Task: estimate the r²SCAN molecular dynamics result for one impact of a neutral 25 eV Ar atom on α-quartz SiO2(0001) (9.7 geminal silanols per nm²) with 6.3 OH per nm² replaced by Cl (along the surface normal, aiming point 0.1 Å from the uppermost Si atom, trajectory missing Cl 2.7 Å above the top by 1.97 Å and H 1.7 Å above the top by 1.32 Å, 0 K slab, depth d > 0 below the host's highest atom, d < 0 above it) (remark: the total energy wasn't well conserved; one trajectory, not a mean).
Answer: potential energy change at 37.8 fs 1.40 eV, potential energy change at 44.2 fs 5.32 eV, potential energy change at 51.1 fs 11.56 eV, potential energy change at 89.9 fs 12.33 eV, potential energy change at 211.4 fs 10.62 eV and potential energy change at 290.9 fs 8.38 eV

Q: What does r²SCAN molecular dynamics give for one impact of a neutral 25 eV Ar atom on fluorinated monoclinic HfO2(-111), with 18.3 F per nm², after adding 6.1 HF per nm² (θ = 0° from the surface normal, impact parameter b = 1.12 Å (H, depth 2.2 Å) and 0.58 Å (O, depth 2.9 Å), T_slab = 0 K, depth = 0 at the topmost host atom, negative above) (remark: the total energy wasn't well conserved; one trajectory, not a mean)?
A: The potential energy change at 1.2 fs is -0.01 eV, the potential energy change at 7.1 fs is 0.01 eV, the potential energy change at 13 fs is 0.06 eV, the potential energy change at 18.9 fs is 0.07 eV, the potential energy change at 24.9 fs is 0.03 eV and the potential energy change at 30.8 fs is 0.12 eV.

Task: estimate the r²SCAN molecular dynamics result for one impact of a neutral 50 eV Ar atom on Si(100)-2×1 fully covered by H-Si-Si-H dimers (55° from the surface normal, b = 1.74 Å from H (1.4 Å above the top) and b = 0.54 Å from H (1.4 Å above the top), T_slab = 0 K, depth below the uppermost host atom, negative above) (remark: one trajectory, not a mean).
Answer: potential energy change at 175.2 fs 18.10 eV, potential energy change at 215.3 fs 16.25 eV and potential energy change at 296.2 fs 13.50 eV

Task: estimate the r²SCAN molecular dynamics result for one impact of a neutral 50 eV Ar atom on clean Mo(110) (normal incidence, impact parameters 1.56 and 1.68 Å to two top-layer Mo atoms, slab at 0 K, depth measured from the topmost host atom, positive inward) (remark: one trajectory, not a mean).
Answer: potential energy change at 134 fs 34.10 eV, potential energy change at 178.3 fs 26.37 eV and potential energy change at 644.8 fs 13.06 eV

Task: estimate the r²SCAN molecular dynamics result for the recoil ejection of AlF from the surface of initially bare α-Al2O3(0001), then modified (O replaced by 2 F: 7.3 per nm²) (kick along the outward normal to the group AlF as a whole with ligands that it shared with its neighbours, which has 2 Al-O, 3 Al-F and 1 F-Al bonds to the surface and whose Al lies 1.30 Å below the highest atom, 1.37 nm² cell at 0 K, one trajectory after a recoil of 8.921 eV) (remark: may be off, as the trajectory didn't conserve energy well).
Answer: potential energy change at 119.73 fs 5.49 eV and potential energy change at 210.29 fs 5.80 eV

Task: estimate the r²SCAN molecular dynamics result for the recoil ejection of Cl from the surface of Ge(100)-2×1 fully covered by Cl-Ge-Ge-Cl dimers (Cl recoil of 4.607 eV, one trajectory, polar 25° from the outward normal, azimuth random among open directions, Cl outermost with 1 Cl-Ge bond to the surface, 1.28 nm² cell, 0 K).
Answer: potential energy change at 12.36 fs 0.84 eV, potential energy change at 27.53 fs 1.95 eV, potential energy change at 46.31 fs 2.77 eV, potential energy change at 73.13 fs 3.31 eV and potential energy change at 108.07 fs 3.47 eV

Task: estimate the r²SCAN molecular dynamics result for the recoil ejection of Al from the surface of (111)-oriented aluminum with 29.0 × 10¹⁴ hydrogen atoms/cm² added to its bare surface (kick along the outward normal to the Al atom, which has 6 Al-H and 1 Al-Al bonds to the surface and lies 1.93 Å below the highest atom, 0.83 nm² cell at 0 K, one trajectory after a recoil of 6.317 eV).
Answer: potential energy change at 8.21 fs 0.81 eV, potential energy change at 17.69 fs 1.59 eV, potential energy change at 27.1 fs 2.06 eV, potential energy change at 37.51 fs 2.55 eV, potential energy change at 48.7 fs 3.23 eV and potential energy change at 65.25 fs 3.74 eV

Task: estimate the r²SCAN molecular dynamics result for one impact of a neutral 25 eV Ar atom on rearranged form of bare β-Si3N4(0001) (incident along the normal, on a line that passes 1.78 Å from N 0.8 Å below the top and 0.46 Å from Si 1.9 Å below the top, slab at 0 K, depths below the host's highest atom, negative above it) (remark: one trajectory, not a mean).
Answer: potential energy change at 42.3 fs 12.84 eV, potential energy change at 58.6 fs 14.82 eV, potential energy change at 74.4 fs 14.10 eV, potential energy change at 89.1 fs 12.98 eV, potential energy change at 117 fs 8.49 eV and potential energy change at 130.8 fs 6.32 eV